DFT results

RbTlO (R3m) / HSE / elastic stiffness c33: 50.07 GPa / elastic stiffness c44: 9.83 GPa / Poisson's ratio (Hill): 0.311 / longitudinal wave velocity of the polycrystalline aggregate: 2.415 km s⁻¹ / speed of sound (shear waves, polycrystal): 1.265 km s⁻¹ / θD from elastic constants: 144.9 K